Simulation summary

| formula | system | method | remark | result |
|---|---|---|---|---|
| N impurity at an interstitial site in the Σ75 asymmetric GB of fcc Cu, θ = 52.2°, (3 -4 0)/(2 -11 10) | stability rank 82 (of 90 sites, from the most stable down) by ML interatomic potential, 1.04 solute atoms per nm² of area | LAK + Landauer transport | the same calculation in r2SCAN missed its lab check on pure metals' clean boundaries | specific resistance added to the clean boundary's 0.139 fΩ m²; specific resistance 0.341 fΩ m²; mean electron reflection probability 28.5 %; Landauer conductance per area 0.8344 ×10¹⁵ S/m² |
| Mg-decorated Σ11 (113)[1-10] STGB of FCC Ir | substituted for Ir, areal solute concentration 2.72 atoms/nm² | PBEsol + spin-orbit coupling + Landauer transport | the same calculation in r2SCAN missed its lab check on pure metals' clean boundaries; may not be converged | specific resistance added to the clean boundary's 0.295 fΩ m²; specific resistance 0.623 fΩ m²; mean electron reflection probability 54.7 %; Landauer conductance per area 0.8777 ×10¹⁵ S/m² |
| interstitial O at the asymmetric 33.6° grain boundary (-2 -13 5)/(-3 -3 2) (Σ33) in bcc Mo | site ranked 3 of 90 from the most stable by a learned potential, 0.72 solute atoms per nm² | r2SCAN + Landauer transport | this method missed its lab check on pure metals' clean boundaries | specific resistance added to the clean boundary's 0.053 fΩ m²; specific resistance 0.891 fΩ m²; mean electron reflection probability (incident from the (-2 -13 5) grain) 52.3 %; mean electron reflection probability (incident from the (-3 -3 2) grain) 51.6 %; Landauer conductance per area 0.5833 ×10¹⁵ S/m² |
| hcp Ru asymmetric 70° GB (10 -6 -4 1)/(8 -6 -2 -9) with interstitial H | stability rank 14 (of 112 sites, from the most stable down) by ML interatomic potential, 0.99 solute atoms per nm² of area | PBEsol + Landauer transport | the same calculation in r2SCAN missed its lab check on pure metals' clean boundaries | specific resistance added to the clean boundary's 0.009 fΩ m²; specific resistance 0.771 fΩ m²; mean electron reflection probability (incident from the (10 -6 -4 1) grain) 51.9 %; mean electron reflection probability (incident from the (8 -6 -2 -9) grain) 57.7 %; Landauer conductance per area 0.7102 ×10¹⁵ S/m² |
| substitutional Ru on Al sites at the Σ3 (111)[1-10] STGB in CsCl-structured RuAl | 6.49 solutes per nm² of boundary | PBEsol + Landauer transport | the same calculation in r2SCAN missed its lab check on pure metals' clean boundaries; may not be converged | specific resistance added to the clean boundary's -0.25 fΩ m²; specific resistance 1.25 fΩ m²; mean electron reflection probability 63.4 %; Landauer conductance per area 0.5080 ×10¹⁵ S/m² |
| Ni-decorated Σ9 [1-10] (221) symmetrical tilt GB in CsCl-type NiAl (Ni on Al sites) | 4.06 solutes per nm² of boundary | PBEsol + Landauer transport | the same calculation in r2SCAN missed its lab check on pure metals' clean boundaries; a lower structure may exist; may not be converged | specific resistance added to the clean boundary's 0.1 fΩ m²; specific resistance 1.16 fΩ m²; mean electron reflection probability 55.2 %; Landauer conductance per area 0.4766 ×10¹⁵ S/m² |
| P-decorated Σ9 (221)[1-10] symmetric tilt grain boundary in fcc Rh | at interstitial sites, 2.31 atoms nm⁻² of solute | PBEsol + Landauer transport | the same calculation in r2SCAN missed its lab check on pure metals' clean boundaries; may not be converged | specific resistance added to the clean boundary's 0.077 fΩ m²; specific resistance 0.484 fΩ m²; mean electron reflection probability 52.1 %; Landauer conductance per area 1.075 ×10¹⁵ S/m² |
| interstitial B at the Σ11 (113)[1-10] symmetric tilt grain boundary in fluorite CoSi2 | 1.07 solutes per nm² of boundary | r2SCAN + Landauer transport | this method missed its lab check on pure metals' clean boundaries; may not be converged | specific resistance added to the clean boundary's 0.4 fΩ m²; specific resistance 2.39 fΩ m²; mean electron reflection probability 65.7 %; Landauer conductance per area 0.2750 ×10¹⁵ S/m² |